DFT results

* rhodium metal (Rh), (111) surface slab, around 11 Å in thickness: GGA-PBE work function 5.19 eV
* Ti2ZrCN2 (I4mm), (110)-oriented surface, 6.5 Å thick film: LDA work function 3.43 eV
* CaAl2C2 (P2/m), (110)-oriented surface, 10.0 Å thick film: RPBE work function 2.97 eV
* W2MoSi6 (C222), (001)-oriented surface, 6.6 Å thick film: GGA-PBEsol work function 4.36 eV
* GeSi3C3Sn (Cm), (010)-oriented surface, 10.3 Å thick film: GGA-PBEsol work function 4.95 eV
* GeSb2Te4 (R3m), sheet, 2 layers: rev-vdW-DF2 (remark: doubtful) work function 5.29 eV
* hcp Ag (P63/mmc), (0001) surface, 9.5 Å film: r²SCAN work function 4.49 eV; vs experiment: Ag (fcc, Fm-3m): work function = 4.3 eV
* ordered W0.5Mo0.5Si2 (Cmmm), (010)-oriented surface, 3.9 Å thick film: GGA-PBE work function 4.46 eV